{"formula": "3C-SiC", "sg": "F-43m", "case": "Pt on Si's site, 3C polytype, charge -1, spin 3/2, about Td symmetry, nucleus: Si with 4 C at 1.85 to 1.90 Å, 3.1 Å from the atom with the most spin, mean of 12 alike", "xc": "DD-PBE0 on HSE06 geometries", "net spin on the atom (in its Voronoi cell) [electrons]": 0.032}
{"formula": "Ar-doped Σ9 (114)[1-10] symmetric tilt grain boundary in bcc Mo", "case": "one solute atom per 0.84 nm²", "xc": "r²SCAN", "remark": "not checked against measurements", "free-surface segregation energy from a substitutional site in bulk Mo (negative if bound) (solute at its most stable site on either fracture surface) [eV]": -8.64}
{"formula": "clean AlN(10-10) surface", "case": "ordered monolayer of the phosphonic acid C2H7O3P (R-PO(OH)2 → RPO3H* + H*, R = ethyl, H* on a surface anion), 3.24 molecules per nm², 1 per cell", "xc": "rev-vdW-DF2", "remark": "protons moved, so the layer isn't quite the equation's product", "mean number of bonds to the surface [per molecule]": 2, "mean bond length from the molecule's O to the surface's Al [Å]": 1.76}
{"formula": "theta-alumina", "case": "Mg at the Al position adjacent to F at the O position (Mg_{Al}–F_{O}), charge +1, spin 1/2, on the O site with 3 Al at a mean 1.83 Å and the Al site with 6 O at a mean 1.93 Å, about C1 symmetry, nucleus: Mg with 5 O at 1.93 to 2.10 Å and 1 F at 2.13 Å, part of the defect, 2.1 Å from the atom with the most spin", "xc": "DD-PBE0 on HSE06 geometries", "remark": "HSE06, which gave the structure, may spread the hole too far; the isotropic part lacks core polarization", "isotropic ²⁵Mg hyperfine coupling a [MHz]": 2.06, "axial ²⁵Mg hyperfine coupling b (A∥ = a + 2b) [MHz]": -0.29}